amorphous InGaZnO4 with a low mass density of 5.53 g cm⁻³, In atom (bonded to 6 O at 2.05 to 2.32 Å), no defects, quench #3 by r2SCAN with semicore states (remark: such values missed their lab check, which had only other elements; a learned potential made the glass) → ¹¹⁵In quadrupolar coupling constant C_Q 245 MHz
a-In–Ga–Zn–O with cation ratio In:Ga:Zn = 10:1:1, In atom (bonded to 5 O; 3.62 Å from the defect) at an O vacancy holding one H (charge -1; as H on metal; the missing O was bonded to 3 In; nearest metals Ga at 1.6 Å, In at 2.1 Å, In at 2.1 Å, In at 2.2 Å and In at 3.9 Å) by r²SCAN (remark: such values missed their lab check, which had only other elements; a learned potential made the glass; it may ionize in a larger cell; metals trap two of the electrons, and in HSE06 such forms are almost never as stable as charge +1) → ¹¹⁵In quadrupolar coupling constant C_Q 199 MHz, asymmetry parameter of the nuclear quadrupole interaction 0.51
amorphous indium-zinc oxide (1:1 In:Zn), In atom (bonded to 6 O; 3.64 Å from the defect) at an O vacancy holding one H (charge +1; as H on metal; the missing O was bonded to 1 In and 3 Zn; nearest metals Zn at 1.9 Å, Zn at 2.0 Å, Zn at 2.1 Å, Zn at 2.7 Å and In at 3.0 Å) by HSE06 on r2SCAN geometries (remark: such values missed their lab check, which had only other elements; a learned potential made the glass; includes a lasting rearrangement of the glass) → ¹¹⁵In quadrupolar coupling constant C_Q -135 MHz
In2O3 (amorphous), In atom (bonded to 6 O; 3.74 Å from the defect) at an O vacancy holding two H (charge +2; as one H on metal and a hydroxyl; the missing O was bonded to 4 In; nearest metals In at 1.9 Å, In at 2.2 Å, In at 2.3 Å, In at 2.5 Å and In at 3.7 Å) by r²SCAN (remark: such values missed their lab check, which had only other elements; a learned potential made the glass) → ¹¹⁵In quadrupolar coupling constant C_Q -134 MHz, asymmetry parameter of the nuclear quadrupole interaction 0.26
a-In–Ga–Zn–O with cation ratio In:Ga:Zn = 3:2:1, In atom (bonded to 5 O; 3.48 Å from the defect) at interstitial H (charge -1; as H on metal; nearest metals Ga at 1.6 Å, In at 2.5 Å, In at 2.7 Å, Ga at 3.2 Å and Ga at 3.3 Å) by r²SCAN (remark: such values missed their lab check, which had only other elements; a learned potential made the glass; usually not the lowest form at this charge; includes a lasting rearrangement of the glass) → ¹¹⁵In quadrupolar coupling constant C_Q -190 MHz, asymmetry parameter of the nuclear quadrupole interaction 0.81
a-In–Ga–Zn–O with cation ratio In:Ga:Zn = 2:1:1, In atom (bonded to 6 O; 3.92 Å from the defect) at an O vacancy holding one H (charge -1; as H on metal; the missing O was bonded to 3 In and 1 Zn; nearest metals In at 2.0 Å, In at 2.1 Å, Zn at 2.3 Å, In at 2.5 Å and Zn at 3.3 Å) by HSE06 on r2SCAN geometries (remark: such values missed their lab check, which had only other elements; a learned potential made the glass; it may ionize in a larger cell; metals trap two of the electrons, and in HSE06 such forms are almost never as stable as charge +1; includes a lasting rearrangement of the glass) → ¹¹⁵In quadrupolar coupling constant C_Q -273 MHz
a-In–Ga–Zn–O with cation ratio In:Ga:Zn = 2:1:2, In atom (bonded to 5 O; 2.50 Å from the defect) at interstitial H (charge +1; as a hydroxyl; nearest metals Zn at 2.4 Å, In at 2.5 Å, Ga at 2.5 Å, Ga at 2.5 Å and Zn at 2.6 Å) by LAK on r2SCAN geometries (remark: such values missed their lab check, which had only other elements; a learned potential made the glass) → ¹¹⁵In quadrupolar coupling constant C_Q 335 MHz
amorphous indium-gallium oxide (3:1 In:Ga), In atom (bonded to 6 O; 2.66 Å from the defect) at an O vacancy holding two H (charge +2; as one H on metal and a hydroxyl; the missing O was bonded to 1 In and 2 Ga; nearest metals In at 1.8 Å, Ga at 1.8 Å, Ga at 2.7 Å, Ga at 2.9 Å and Ga at 3.5 Å) by HSE06 on r2SCAN geometries (remark: such values missed their lab check, which had only other elements; a learned potential made the glass) → ¹¹⁵In quadrupolar coupling constant C_Q 146 MHz
a-In–Ga–Zn–O with cation ratio In:Ga:Zn = 2:2:1, In atom (bonded to 6 O; to 5 O without the defect; 2.57 Å from the defect) at interstitial H (charge -1; as a hydroxyl; nearest metals Ga at 2.4 Å, In at 2.6 Å, In at 2.7 Å, In at 3.2 Å and In at 3.2 Å) by LAK on r2SCAN geometries (remark: such values missed their lab check, which had only other elements; a learned potential made the glass; metals trap two of the electrons, and in HSE06 such forms are almost never as stable as charge +1; includes a lasting rearrangement of the glass) → ¹¹⁵In quadrupolar coupling constant C_Q 248 MHz
a-In–Ga–Zn–O with cation ratio In:Ga:Zn = 3:1:2, In atom (bonded to 6 O; 3.97 Å from the defect) at an O vacancy holding one H (charge +1; as H on metal; the missing O was bonded to 1 In and 3 Zn; nearest metals Zn at 2.0 Å, In at 2.1 Å, Zn at 2.4 Å, Zn at 2.5 Å and Zn at 3.4 Å) by r²SCAN (remark: such values missed their lab check, which had only other elements; a learned potential made the glass) → ¹¹⁵In quadrupolar coupling constant C_Q -175 MHz, asymmetry parameter of the nuclear quadrupole interaction 0.55
a-In–Ga–Zn–O with cation ratio In:Ga:Zn = 5:1:3, In atom (bonded to 5 O at 2.07 to 2.17 Å) (the higher in coupling of 2 such), no defects, quench #4 by r2SCAN with semicore states (remark: such values missed their lab check, which had only other elements; a learned potential made the glass) → ¹¹⁵In quadrupolar coupling constant C_Q 293 MHz
a-In–Ga–Zn–O with cation ratio In:Ga:Zn = 4:1:1, In atom (bonded to 5 O; 2.68 Å from the defect) at interstitial H (charge +1; as a hydroxyl; nearest metals In at 2.7 Å, Ga at 2.7 Å, In at 2.7 Å, In at 2.8 Å and In at 2.9 Å) by r²SCAN (remark: such values missed their lab check, which had only other elements; a learned potential made the glass) → ¹¹⁵In quadrupolar coupling constant C_Q 192 MHz, asymmetry parameter of the nuclear quadrupole interaction 0.58
amorphous In-Ga oxide (In:Ga = 1:5), In atom (bonded to 6 O at 2.09 to 2.54 Å), defect-free, quenched sample 1 by LAK on r2SCAN geometries (remark: such values missed their lab check, which had only other elements; a learned potential made the glass; the sign means little, as η is near 1) → ¹¹⁵In quadrupolar coupling constant C_Q -166 MHz
amorphous In-Ga-Zn oxide (In:Ga:Zn = 1:1:2), In atom (bonded to 5 O at 2.09 to 2.37 Å), defect-free, quenched sample 3 by r2SCAN with semicore states (remark: such values missed their lab check, which had only other elements; a learned potential made the glass) → ¹¹⁵In quadrupolar coupling constant C_Q -258 MHz
a-In–Ga–Zn–O with cation ratio In:Ga:Zn = 5:1:6, In atom (bonded to 6 O; 2.64 Å from the defect) at interstitial H (charge +1; as a hydroxyl; nearest metals In at 2.6 Å, In at 2.6 Å, In at 2.7 Å, In at 2.8 Å and Zn at 3.5 Å) by HSE06 on r2SCAN geometries (remark: such values missed their lab check, which had only other elements; a learned potential made the glass; includes a lasting rearrangement of the glass) → ¹¹⁵In quadrupolar coupling constant C_Q -232 MHz
amorphous In-Zn oxide (In:Zn = 5:1), In atom (bonded to 6 O; 3.70 Å from the defect) at interstitial H (charge +1; as a hydroxyl; nearest metals In at 2.5 Å, In at 2.6 Å, In at 2.7 Å, In at 2.9 Å and In at 3.0 Å) by HSE06 on r2SCAN geometries (remark: such values missed their lab check, which had only other elements; a learned potential made the glass) → ¹¹⁵In quadrupolar coupling constant C_Q 220 MHz